HfTi2Rh (P4/mmm); DFT-r2SCAN; number of electrons in occupied 5d states per Hf atom: 3.3; occupied Hf 5d band center relative to the Fermi level: -1.42 eV; number of electrons in occupied 3d states per Ti atom: 2.8; occupied Ti 3d band center relative to the Fermi level: -1.70 eV; number of electrons in occupied 4d states per Rh atom: 8.3; occupied Rh 4d band center relative to the Fermi level: -3.37 eV
tetragonal HfTiAu₄ (P4/mmm); DFT-r2SCAN; number of electrons in occupied 5d states per Hf atom: 3.2; occupied Hf 5d band center relative to the Fermi level: -3.58 eV; number of electrons in occupied 3d states per Ti atom: 2.9; occupied Ti 3d band center relative to the Fermi level: -2.09 eV; number of electrons in occupied 5d states per Au atom: 9.6; occupied Au 5d band center relative to the Fermi level: -5.53 eV
monoclinic KBa₂ReO₆ (P2₁/c); DFT-r2SCAN; number of electrons in occupied 3p states per K atom: 5.9; DOS-weighted average of E − E_VBM over occupied K 3p states: -11.48 eV; number of electrons in occupied 5p states per Ba atom: 5.9; DOS-weighted average of E − E_VBM over occupied Ba 5p states: -10.62 eV; number of electrons in occupied 5d states per Re atom: 3.8; DOS-weighted average of E − E_VBM over occupied Re 5d states: -4.47 eV
Pt5Cu2Au (Pbam); DFT-r2SCAN; number of electrons in occupied 5d states per Pt atom: 9.0; occupied Pt 5d band center relative to the Fermi level: -3.23 eV; number of electrons in occupied 3d states per Cu atom: 9.8; occupied Cu 3d band center relative to the Fermi level: -2.28 eV; number of electrons in occupied 5d states per Au atom: 9.6; occupied Au 5d band center relative to the Fermi level: -4.72 eV
monoclinic HgPuO₄ (P2₁/c); r2SCAN+U; number of electrons in occupied 5d states per Hg atom: 9.7; DOS-weighted average of E − E_VBM over occupied Hg 5d states: -5.27 eV; number of electrons in occupied 6d states per Pu atom: 1.6; DOS-weighted average of E − E_VBM over occupied Pu 6d states: -3.59 eV; number of electrons in occupied 5f states per Pu atom: 4.8; DOS-weighted average of E − E_VBM over occupied Pu 5f states: -1.77 eV
orthorhombic Ni₄SnAs₃ (Imm2); DFT-r2SCAN; number of electrons in occupied 3d states per Ni atom: 8.9; occupied Ni 3d band center relative to the Fermi level: -2.39 eV; number of electrons in occupied 5s states per Sn atom: 1.5; occupied Sn 5s band center relative to the Fermi level: -7.83 eV; number of electrons in occupied 5p states per Sn atom: 2.6; occupied Sn 5p band center relative to the Fermi level: -3.96 eV
Rh3Pt3Zn2 (Pmmm); DFT-r2SCAN; number of electrons in occupied 4d states per Rh atom: 8.4; occupied Rh 4d band center relative to the Fermi level: -2.44 eV; number of electrons in occupied 5d states per Pt atom: 9.0; occupied Pt 5d band center relative to the Fermi level: -3.54 eV; number of electrons in occupied 3d states per Zn atom: 10; occupied Zn 3d band center relative to the Fermi level: -7.19 eV
Sr5MnN5 (C2/m); DFT-r2SCAN; number of electrons in occupied 3d states per Mn atom: 5.0; DOS-weighted average of E − E_VBM over occupied Mn 3d states: -4.62 eV; number of electrons in occupied 2p states per N atom: 4.5; DOS-weighted average of E − E_VBM over occupied N 2p states: -2.82 eV
orthorhombic Ba₄TeSe₂S (Imma); r2SCAN+rVV10; number of electrons in occupied 4p states per Se atom: 5.5; DOS-weighted average of E − E_VBM over occupied Se 4p states: -1.01 eV; number of electrons in occupied 3p states per S atom: 5.5; DOS-weighted average of E − E_VBM over occupied S 3p states: -1.00 eV
tetragonal LuBiV₂O₈ (I4̄m2); DFT-r2SCAN; number of electrons in occupied 6p states per Bi atom: 1.1; DOS-weighted average of E − E_VBM over occupied Bi 6p states: -4.29 eV; number of electrons in occupied 3d states per V atom: 2.9; DOS-weighted average of E − E_VBM over occupied V 3d states: -3.54 eV; number of electrons in occupied 2p states per O atom: 4.8; DOS-weighted average of E − E_VBM over occupied O 2p states: -2.56 eV
Sc2Ni4Pd2B (P4/mmm); DFT-r2SCAN; number of electrons in occupied 2p states per B atom: 2.9; occupied B 2p band center relative to the Fermi level: -4.90 eV
tetragonal Rb₂GeCl₅F (I4mm); r2SCAN+rVV10; number of electrons in occupied 4p states per Rb atom: 6.0; DOS-weighted average of E − E_VBM over occupied Rb 4p states: -8.49 eV; number of electrons in occupied 4s states per Ge atom: 1.0; DOS-weighted average of E − E_VBM over occupied Ge 4s states: -8.84 eV; number of electrons in occupied 4p states per Ge atom: 1.1; DOS-weighted average of E − E_VBM over occupied Ge 4p states: -3.96 eV